Simulation summary

When In$_{2}$AlPAs$_{2}$ in Cm, No. 8 (+1.6% [010] uniaxial strain) is calculated with DFT-LDA, the hole effective mass (harmonic mean over directions) is 0.125 m0, the total energy per atom referenced to zero strain is 1.668 meV atom⁻¹ and the axial stress under uniaxial loading (tensile positive) is 1.442 GPa. We ran MACE-MPA-0 (machine-learned potential) on HfTa$_{2}$TiSi$_{4}$ in R3m, No. 160 (remark: without LO-TO splitting) and found that its highest Γ-point phonon frequency is 353 cm^-1.